tetragonal dizirconium silicide (Zr$_{2}$Si) in I4/mcm, #140, Ba atom occupying a Zr lattice site ($\mathrm{Ba_{Zr}}$), 1 out of 16 by r2SCAN -> mean density of states in a window of roughly ±0.4 eV centred on E$_{F}$ 0.636 states/eV per atom
orthorhombic Al$_{2}$GaHf$_{3}$NiPd$_{2}$ in Amm2, #38 by PET-OMat-S (machine-learned potential) -> min. optical phonon freq. at Γ (imag. as negative) 90.80 1/cm
tetragonal plutonium oxybromide (PuOBr) in P4/nmm, #129, (100) slab, 4.0 Å thick film by HSEsol -> largest local magnetic moment (spin contribution) 4.230 μ_B
CaTaGe in P4/nmm, (101) surface, 10.8 Å film by r2SCAN -> surface energy per unit area 1.73 J/m²